HSE gives a Si vacancy near the interface of SiO2 on 4H-SiC(11-20) (site 2.3 Å into 4H-SiC from slab interface 1) (remark: one site in one model; the defect moves or rebonds away from this site; this method missed its lab check) a trap energy E$_T$ − E$_V$ for the +2/+1 transition, with E$_V$ of 4H-SiC of 1.10 eV and a trap energy E$_T$ − E$_V$ for the -1/-2 transition, with E$_V$ of 4H-SiC of 2.92 eV.